DFT results

Mn3Pd2Au3 (space group P-62m) was studied in DFT-r2SCAN, where its sizes of spin moments (with spin-orbit coupling, Mn) equals 4.14 μB.

Within DFT-r2SCAN, AlMo4Te4Se4 (space group F-43m) is found to have a sizes of spin moments (with spin-orbit coupling, Mo) of 0.19 μB and a net spin moment (with spin-orbit coupling) of 0.99 μB per formula unit.

CoNi3Pt (space group P21/m) was studied in DFT-r2SCAN, where its sizes of spin moments (with spin-orbit coupling, Co) equals 2.13 μB, its sizes of spin moments (with spin-orbit coupling, Ni) equals 0.82 μB, its sizes of spin moments (with spin-orbit coupling, Pt) equals 0.38 μB and its net spin moment (with spin-orbit coupling) equals 4.61 μB per formula unit.

Within r²SCAN+U, Cs2LiPuI5 (space group Cmc21) is found to have a sizes of spin moments (with spin-orbit coupling, Pu) of 5.50 μB and a net spin moment (with spin-orbit coupling) of 5.86 μB per formula unit.

YbS2Cl2 (space group P-1) was studied in r²SCAN+rVV10, where its sizes of spin moments (with spin-orbit coupling, Yb) equals 0.22 μB and its net spin moment (with spin-orbit coupling) equals 0.05 μB per formula unit.

Within DFT-r2SCAN, HfTi2InC (space group P4/mmm) is found to have a sizes of spin moments (with spin-orbit coupling, Ti) of 0.26 μB and a net spin moment (with spin-orbit coupling) of 0.40 μB per formula unit.

Hf3Fe (space group Immm) was studied in DFT-r2SCAN, where its sizes of spin moments (with spin-orbit coupling, Fe) equals 1.32 μB.

Within DFT-r2SCAN, PaCo2Ir (space group P4/mmm) is found to have a sizes of spin moments (with spin-orbit coupling, Pa) of 0.40 μB, a sizes of spin moments (with spin-orbit coupling, Co) of 1.11 μB and a net spin moment (with spin-orbit coupling) of 1.53 μB per formula unit.

Hg2MnCl6 (space group C2/m) was studied in r²SCAN+U+rVV10, where its sizes of spin moments (with spin-orbit coupling, Mn) equals 4.51 μB.

Ba3BiN2 (space group Cmcm) was studied in r²SCAN+rVV10, where its sizes of spin moments (with spin-orbit coupling, N) equals 0.20 μB.

Within DFT-r2SCAN, Ni2ZrTe3 (space group C2/m) is found to have a sizes of spin moments (with spin-orbit coupling, Ni) of 0.51 μB.

Within r²SCAN+U+rVV10, PbVBr4 (space group C2/m) is found to have a sizes of spin moments (with spin-orbit coupling, V) of 2.61 μB and a net spin moment (with spin-orbit coupling) of 3.00 μB per formula unit.

CrIrBe4 (space group F-43m) was studied in DFT-r2SCAN, where its sizes of spin moments (with spin-orbit coupling, Cr) equals 2.75 μB, its sizes of spin moments (with spin-orbit coupling, Ir) equals 0.18 μB and its net spin moment (with spin-orbit coupling) equals 3.00 μB per formula unit.

Within DFT-r2SCAN, Fe4CoIrSi2 (space group P-4m2) is found to have a sizes of spin moments (with spin-orbit coupling, Co) of 1.34 μB, a sizes of spin moments (with spin-orbit coupling, Ir) of 0.20 μB and a net spin moment (with spin-orbit coupling) of 10.61 μB per formula unit.

Sr6Os2ON6 (space group R-3) was studied in DFT-r2SCAN, where its sizes of spin moments (with spin-orbit coupling, Os) equals 0.43 μB.

Li2Yb5O4(BO3)3 (space group P21/m) was studied in DFT-r2SCAN, where its sizes of spin moments (with spin-orbit coupling, Yb) equals 0.85 μB and its net spin moment (with spin-orbit coupling) equals 1.83 μB per formula unit.

Within DFT-r2SCAN, CrSbSe (space group P21/c) is found to have a sizes of spin moments (with spin-orbit coupling, Cr) of 3.05 μB.

Rb3PaPu2Te6 (space group C2/m) was studied in r²SCAN+rVV10, where its sizes of spin moments (with spin-orbit coupling, Pa) equals 1.09 μB, its sizes of spin moments (with spin-orbit coupling, Pu) equals 5.04 μB and its net spin moment (with spin-orbit coupling) equals 11.62 μB per formula unit.

Within r²SCAN+U, FeTaO4 (space group Pna21) is found to have a sizes of spin moments (with spin-orbit coupling, Fe) of 3.92 μB.

Within r²SCAN+rVV10, Hg3NpSe2Cl6 (space group C2/m) is found to have a sizes of spin moments (with spin-orbit coupling, Np) of 2.71 μB and a net spin moment (with spin-orbit coupling) of 2.87 μB per formula unit.

Gd2Ni2Sn (space group Cmmm) was studied in DFT-r2SCAN, where its sizes of spin moments (with spin-orbit coupling, Gd) equals 7.06 μB.

Within DFT-r2SCAN, Na4Pu3AsS8 (space group R-3m) is found to have a sizes of spin moments (with spin-orbit coupling, Pu) of 4.54 μB and a net spin moment (with spin-orbit coupling) of 14.55 μB per formula unit.

Within r²SCAN+rVV10, MgMnTe2 (space group R3m) is found to have a sizes of spin moments (with spin-orbit coupling, Mn) of 4.38 μB.

Within DFT-r2SCAN, Hf3Fe7Co2 (space group R-3m) is found to have a sizes of spin moments (with spin-orbit coupling, Co) of 1.74 μB and a net spin moment (with spin-orbit coupling) of 17.29 μB per formula unit.

TlCuAsO4 (space group C2/c) was studied in DFT-r2SCAN, where its sizes of spin moments (with spin-orbit coupling, Cu) equals 0.64 μB.

LaZrPd2Sb2 (space group P-3m1) was studied in DFT-r2SCAN, where its sizes of spin moments (with spin-orbit coupling, Zr) equals 0.26 μB.

Within DFT-r2SCAN, NiAm6Si2S14 (space group P3) is found to have a sizes of spin moments (with spin-orbit coupling, Ni) of 1.37 μB, a sizes of spin moments (with spin-orbit coupling, Am) of 5.64 μB and a net spin moment (with spin-orbit coupling) of 33.04 μB per formula unit.

VIrSi (space group P-6m2) was studied in DFT-r2SCAN, where its sizes of spin moments (with spin-orbit coupling, V) equals 1.35 μB.

Within r²SCAN+rVV10, CaReBr6 (space group R-3) is found to have a sizes of spin moments (with spin-orbit coupling, Re) of 1.88 μB.

Within DFT-r2SCAN, NiPt2 (space group P21/c) is found to have a sizes of spin moments (with spin-orbit coupling, Ni) of 1.05 μB and a net spin moment (with spin-orbit coupling) of 1.56 μB per formula unit.

Within r²SCAN+U+rVV10, Cs3Cu2NpCl9 (space group P-3m1) is found to have a sizes of spin moments (with spin-orbit coupling, Np) of 2.76 μB.

TlCrGeS3 (space group P21/m) was studied in DFT-r2SCAN, where its sizes of spin moments (with spin-orbit coupling, Cr) equals 2.77 μB and its net spin moment (with spin-orbit coupling) equals 3.00 μB per formula unit.